Simulation summary

| crystal | space group | method | net spin moment [μ_B/atom] |
|---|---|---|---|
| K2PtTe2 | #71 | optB86b-vdW | 0.00 |
| RbAl(CN2)2 | #140 | r²SCAN | 0.00 |